Calculations on Ni3RhAs8 (nickel rhodium arsenide) (space group P2/m) with r2SCAN yield a C11 of 193 GPa, a C12 of 127 GPa, a C13 of 65.8 GPa, a C22 of 182 GPa, a C23 of 57.1 GPa and a C33 of 293 GPa.
Calculations on SrCrPa2O8 (space group Cmmm) with r2SCAN shifted to the HSE06 gap yield a n(0) of 2.18, a high-frequency dielectric constant of 4.73, a RI at 589 nm of 2.29, a Δn(λ → ∞) of 0.312, a Δn at 589 nm of 0.435 and a photon energy at which the direct absorption coefficient reaches 1 μm⁻¹ of 2.80 eV.
Calculations on Sm5Ga3 intermetallic (space group P4/ncc) with r2SCAN yield a volume-normalised absorption cross-section of a small spherical particle in water over 400–700 nm of 22 μm²/μm³ and a volume-normalised absorption cross-section of a small spherical particle in water over 700–1350 nm of 4.9 μm²/μm³.
Calculations on Sc7CCl12 (space group R3) with r2SCAN yield a 3d-projected local density of states at the Fermi level per eV per scandium atom of 0.74, a 2p-projected local density of states at the Fermi level per eV per carbon atom of 0.005 and a 3p-projected local density of states at the Fermi level per eV per chlorine atom of 0.019.
Calculations on LaTe2O5Br (space group I4/mmm) with r2SCAN+rVV10 yield a calculated band gap of 2.82 eV.
With r2SCAN, we obtain for MnHfN2 (manganese hafnium nitride) (space group I41/amd) a volume per atom of 11.3 Å³/atom.
With r2SCAN, we obtain for MgCoPt2 intermetallic (space group P4/mmm) an absolute value of the spin moment μ_S at the Co site (SOC included) of 2.22 μB, an absolute value of the spin moment μ_S at the Pt site (SOC included) of 0.21 μB and a total spin magnetic moment with spin-orbit coupling of 2.49 μB per formula unit.
With r2SCAN+U, we obtain for Bi2ZnCrO6 (space group Cm) an average atomic basin volume of bismuth from Bader analysis of 18.7 Å³, an average atomic basin volume of zinc from Bader analysis of 9.5 Å³, an average atomic basin volume of chromium from Bader analysis of 7.0 Å³ and an average atomic basin volume of oxygen from Bader analysis of 12.4 Å³.